{"compound": "CaPdGa3", "space_group": "I4mm", "method": "r2SCAN", "reflectance (450 nm) [%]": 52, "reflectance (550 nm) [%]": 70, "reflectance (633 nm) [%]": 73, "reflectance (650 nm) [%]": 73}
{"compound": "In5Te", "space_group": "Cm", "method": "r2SCAN", "reflectance (450 nm) [%]": 74, "reflectance (550 nm) [%]": 74, "reflectance (633 nm) [%]": 73, "reflectance (650 nm) [%]": 73}
{"compound": "tetragonal CaIr2Ga2", "space_group": "I4/mmm", "method": "r2SCAN", "reflectance (450 nm) [%]": 49, "reflectance (550 nm) [%]": 45, "reflectance (633 nm) [%]": 55, "reflectance (650 nm) [%]": 56}
{"compound": "Ru2RhPt", "space_group": "Pmma", "method": "r2SCAN", "reflectance (450 nm) [%]": 75, "reflectance (550 nm) [%]": 78, "reflectance (633 nm) [%]": 80, "reflectance (650 nm) [%]": 80}
{"compound": "monoclinic SrNiGe", "space_group": "C2/m", "method": "r2SCAN", "reflectance (450 nm) [%]": 37, "reflectance (550 nm) [%]": 42, "reflectance (633 nm) [%]": 48, "reflectance (650 nm) [%]": 49}
{"compound": "tetragonal TaNbMo6", "space_group": "P4/mmm", "method": "r2SCAN", "reflectance (450 nm) [%]": 61, "reflectance (550 nm) [%]": 58, "reflectance (633 nm) [%]": 59, "reflectance (650 nm) [%]": 60}
{"compound": "MgPt2In3", "space_group": "Pmc21", "method": "r2SCAN", "reflectance (450 nm) [%]": 62, "reflectance (550 nm) [%]": 61, "reflectance (633 nm) [%]": 61, "reflectance (650 nm) [%]": 62}
{"compound": "cubic Co7Pd", "space_group": "Fm-3m", "method": "r2SCAN", "reflectance (450 nm) [%]": 63, "reflectance (550 nm) [%]": 59, "reflectance (633 nm) [%]": 62, "reflectance (650 nm) [%]": 63}
{"compound": "tetragonal LaPd2Al4Si", "space_group": "P4/nmm", "method": "r2SCAN", "reflectance (450 nm) [%]": 48, "reflectance (550 nm) [%]": 47, "reflectance (633 nm) [%]": 48, "reflectance (650 nm) [%]": 48}
{"compound": "tetragonal Ti4MoCu", "space_group": "P4/mmm", "method": "r2SCAN", "reflectance (450 nm) [%]": 51, "reflectance (550 nm) [%]": 58, "reflectance (633 nm) [%]": 60, "reflectance (650 nm) [%]": 61}
{"compound": "rhombohedral Ba2CaMg9", "space_group": "R-3m", "method": "r2SCAN", "reflectance (450 nm) [%]": 66, "reflectance (550 nm) [%]": 66, "reflectance (633 nm) [%]": 67, "reflectance (650 nm) [%]": 67}
{"compound": "tetragonal SrLa2YCo", "space_group": "P4/mmm", "method": "r2SCAN", "reflectance (450 nm) [%]": 57, "reflectance (550 nm) [%]": 56, "reflectance (633 nm) [%]": 49, "reflectance (650 nm) [%]": 49}
{"compound": "orthorhombic Ti3CrAl2", "space_group": "Cmmm", "method": "r2SCAN", "reflectance (450 nm) [%]": 56, "reflectance (550 nm) [%]": 59, "reflectance (633 nm) [%]": 58, "reflectance (650 nm) [%]": 59}
{"compound": "orthorhombic Y4Ni3Rh", "space_group": "Pmm2", "method": "r2SCAN", "reflectance (450 nm) [%]": 55, "reflectance (550 nm) [%]": 57, "reflectance (633 nm) [%]": 60, "reflectance (650 nm) [%]": 61}
{"compound": "tetragonal TaCoAu", "space_group": "I4mm", "method": "r2SCAN", "reflectance (450 nm) [%]": 57, "reflectance (550 nm) [%]": 56, "reflectance (633 nm) [%]": 55, "reflectance (650 nm) [%]": 54}
{"compound": "orthorhombic Ca3Rh2Pt2Ge4", "space_group": "Immm", "method": "r2SCAN", "reflectance (450 nm) [%]": 51, "reflectance (550 nm) [%]": 55, "reflectance (633 nm) [%]": 56, "reflectance (650 nm) [%]": 56}
{"compound": "rhombohedral BaPdCu2", "space_group": "R3m", "method": "r2SCAN", "reflectance (450 nm) [%]": 48, "reflectance (550 nm) [%]": 45, "reflectance (633 nm) [%]": 50, "reflectance (650 nm) [%]": 52}
{"compound": "tetragonal Sc4TiRh5", "space_group": "P4/mmm", "method": "r2SCAN", "reflectance (450 nm) [%]": 36, "reflectance (550 nm) [%]": 41, "reflectance (633 nm) [%]": 52, "reflectance (650 nm) [%]": 54}
{"compound": "rhombohedral YPdAuZn", "space_group": "R3m", "method": "r2SCAN", "reflectance (450 nm) [%]": 44, "reflectance (550 nm) [%]": 62, "reflectance (633 nm) [%]": 69, "reflectance (650 nm) [%]": 70}
{"compound": "orthorhombic CaSc2Ga6", "space_group": "Immm", "method": "r2SCAN", "reflectance (450 nm) [%]": 58, "reflectance (550 nm) [%]": 56, "reflectance (633 nm) [%]": 53, "reflectance (650 nm) [%]": 52}
{"compound": "InGa4Bi", "space_group": "F-43m", "method": "r2SCAN", "reflectance (450 nm) [%]": 90, "reflectance (550 nm) [%]": 91, "reflectance (633 nm) [%]": 91, "reflectance (650 nm) [%]": 91}
{"compound": "tetragonal NbRhPd2", "space_group": "I4/mmm", "method": "r2SCAN", "reflectance (450 nm) [%]": 65, "reflectance (550 nm) [%]": 62, "reflectance (633 nm) [%]": 62, "reflectance (650 nm) [%]": 61}
{"compound": "tetragonal MnAu3Zn4", "space_group": "I4/mmm", "method": "r2SCAN", "reflectance (450 nm) [%]": 63, "reflectance (550 nm) [%]": 56, "reflectance (633 nm) [%]": 58, "reflectance (650 nm) [%]": 60}
{"compound": "monoclinic Ca3Ga4Al7", "space_group": "C2/m", "method": "r2SCAN", "reflectance (450 nm) [%]": 65, "reflectance (550 nm) [%]": 63, "reflectance (633 nm) [%]": 62, "reflectance (650 nm) [%]": 61}